Computed values

According to DFT-r2SCAN, an O atom (of a hydroxyl; neighbours Zn at 1.97 Å (which has 4 O), Zn at 1.99 Å (5 O); H at 0.972 Å; 0.97 Å from the defect) at interstitial H (charge +1; as a hydroxyl; nearest metals Zn at 2.4 Å, Zn at 2.5 Å, In at 2.7 Å, Ga at 2.7 Å and Zn at 2.8 Å) in non-crystalline InGaZnO₄ formed by cooling at 3 kelvin per picosecond (remark: not checked against measurements; a learned potential made the glass; includes a lasting rearrangement of the glass; without the cell's charged background, about 0.2 eV higher per unit of positive charge; with the core hole its sign may differ) has an O 1s BE shift (initial state only) vs. mean O BE of the defect-free film of 0.57 eV and an initial-state oxygen 1s core-electron binding energy minus that of the same atom without the defect of 0.83 eV.